DFT (r2SCAN) gives F7HgTa (space group Cmcm, orthorhombic) a total magnetic moment per atom of 0.00 μB/atom.
r2SCAN+rVV10 gives Ag2HgBr4 (space group Fd-3m) a total magnetic moment per atom of 0.00 μB/atom.
DFT (r2SCAN) gives KLaNaO5Ta (space group P4/nmm, tetragonal) a total magnetic moment per atom of 0.00 μB/atom.
DFT (r2SCAN) gives Bi4Cl7O4Tl (space group C222_1, orthorhombic) a total magnetic moment per atom of 0.00 μB/atom.